{"formula": "ZnAu(11-20) surface", "sg": "P31m", "xc": "r²SCAN", "surface energy per unit area [J/m²]": 0.96}
{"formula": "WCu4O5", "sg": "I4", "xc": "r²SCAN", "ρ_calc [g/cm^3]": 6.62, "energy above the lowest-energy combination of other phases [meV/atom]": 42, "E_coh [eV/atom]": 4.97}
{"formula": "GaTiSbO6", "sg": "Pbcn", "xc": "r2SCAN+rVV10", "ρ_calc [g/cm^3]": 5.93, "energy above the lowest-energy combination of other phases [meV/atom]": 20, "E_coh [eV/atom]": 5.45}
{"formula": "MgSc2S4", "sg": "C2/m", "xc": "GGA-PBEsol", "bulk modulus B0 [GPa]": 84}
{"formula": "AlIn3Er2La2", "sg": "Fmm2", "xc": "r²SCAN", "remark": "4f moments left out", "magnetization M [μB per atom]": 0.00}
{"formula": "RuCu3Si3", "sg": "P63/mmc", "xc": "r²SCAN", "formation energy [eV/atom]": -0.04}
{"formula": "Rb6Cu4Pd5S12", "sg": "C2/m", "xc": "r2SCAN+rVV10", "magnetization M [μB per atom]": 0.00}
{"formula": "TlTh3C", "sg": "Pm-3m", "xc": "r²SCAN", "bulk modulus B0 [GPa]": 89}
{"formula": "InZn2LiTe4", "sg": "I-42m", "xc": "HSE", "calculated band-gap energy [eV]": 2.19}
{"formula": "HgGa6SnAs8", "sg": "F-43m", "xc": "r2SCAN+rVV10", "magnetization M [μB per atom]": 0.00}
{"formula": "Ta2Te5", "sg": "C2/m", "xc": "r2SCAN+rVV10", "formation energy [eV/atom]": -0.34}
{"formula": "InNaGe", "sg": "P4/nmm", "xc": "r²SCAN", "magnetization M [μB per atom]": 0.00}
{"formula": "BePN2", "sg": "P21/c", "xc": "r²SCAN", "magnetization M [μB per atom]": 0.00}
{"formula": "K2Na7Sb3", "sg": "P-3m1", "case": "(0001) surface", "xc": "r²SCAN", "surface energy per unit area [J/m²]": 0.33}
{"formula": "Ni2CoGe2", "sg": "P212121", "xc": "r²SCAN", "formation energy [eV/atom]": -0.18}
{"formula": "Mn7Ge", "sg": "Imm2", "xc": "r²SCAN", "maximum local magnetic moment [μ_B]": 3.61, "net magnetization [T]": 0.00, "spin polarization ratio at the Fermi energy (absolute value) [%]": 0.00}